Calculated properties

- Li₃AcBi₂ (space group P3̄m1): PET-MAD-S 1.6 (machine-learned potential) formation enthalpy -0.84 eV per atom
- Pd₂AsTe (space group P2₁/c): MS-PBEl (remark: doubtful: it includes the strain energy of another functional's geometry) formation enthalpy -0.40 eV per atom
- Ba2SrFe2PbO9 (space group P-3m1): LAK (remark: doubtful: it includes the strain energy of another functional's geometry) formation enthalpy -2.15 eV per atom
- Mg₂CdZn₃S₆ (space group P31m): PBEsol formation enthalpy -0.96 eV per atom
- HfZrAsP (space group P3̄m1): PBEsol formation enthalpy -1.34 eV per atom
- V₂W₄CN₅ (space group P3m1): LDA (remark: doubtful: it includes the strain energy of another functional's geometry) formation enthalpy -0.81 eV per atom
- Ba2Mg4SbAsBi2 (space group Cm): PBEsol formation enthalpy -0.74 eV per atom
- Cd₃ZnS₃Te (space group P3m1): PET-OMAD-S+D3(BJ) (machine-learned potential) formation enthalpy -0.55 eV per atom
- InAlS₂ (space group Pnma): LAK (remark: doubtful: it includes the strain energy of another functional's geometry) formation enthalpy -0.97 eV per atom
- Sc2InAlC (space group P4/mmm): SevenNet-l3i5 (machine-learned potential) formation enthalpy -0.51 eV per atom
- Zr₆NO₂ (space group Pnnm): r2SCAN formation enthalpy -1.77 eV per atom
- La₄Ti₂N₄TeS₃ (space group Amm2): PBEsol formation enthalpy -1.86 eV per atom
- Ni₂AsPO₈ (space group Imm2): WC (remark: doubtful: it includes the strain energy of another functional's geometry) formation enthalpy -1.24 eV per atom
- Hf2ZrNbS8 (space group Pm), sheet, 1 layer: r²SCAN+D3(BJ) formation enthalpy -1.61 eV per atom
- LaNiAu₂ (space group Cmcm): r²SCAN+rVV10 formation enthalpy -0.61 eV per atom
- Zr₃Au₂Zn₄ (space group C2/m): r2SCAN formation enthalpy -0.45 eV per atom
- Ba₂Sn₃O₈ (space group C2/m): LAK formation enthalpy -2.41 eV per atom
- SrMg₆In₂ (space group P4/mmm): WC formation enthalpy -0.17 eV per atom
- BaSc₄Al₅ (space group P4/mmm): r2SCAN formation enthalpy -0.38 eV per atom
- Cd₃Zn₂S₃Te₂ (space group Cm): AM05 (remark: doubtful: it includes the strain energy of another functional's geometry) formation enthalpy -0.46 eV per atom
- Sc₃HfSn₂C₂ (space group P3m1): PET-MAD-S 1.6 (machine-learned potential) formation enthalpy -0.83 eV per atom
- TaIrCu2Ni2 (space group Imm2): SevenNet-l3i5 (machine-learned potential) formation enthalpy -0.20 eV per atom
- Mn₃Ni (space group P6₃/mmc): PBEsol formation enthalpy -0.10 eV per atom
- YPtGa4 (space group Cmcm): PBEsol formation enthalpy -0.70 eV per atom
- ScHfIr₂ (space group I4/mmm): r2SCAN formation enthalpy -1.07 eV per atom
- Sb2STe2 (space group Pm), sheet, 1 layer: r²SCAN+D3(BJ) formation enthalpy -0.12 eV per atom
- BeSeO (space group P2₁3): MS2 (remark: doubtful: it includes the strain energy of another functional's geometry) formation enthalpy -0.74 eV per atom
- Gd₂Mo₃O₁₂ (gadolinium molybdate) (space group P4̄2₁m): r2SCAN (remark: doubtful: it includes the strain energy of another functional's geometry) formation enthalpy -2.73 eV per atom
- BeZnS₂ (space group I4̄2d): HSE06 formation enthalpy -1.04 eV per atom
- Hf2TaTe6 (space group C2/m): optB88-vdW (remark: doubtful: it includes the strain energy of another functional's geometry) formation enthalpy -0.63 eV per atom
- V3SnSe8 (space group P-3m1): BEEF-vdW formation enthalpy -0.50 eV per atom
- LiZrCu₃Au (space group R3m): r2SCAN formation enthalpy -0.20 eV per atom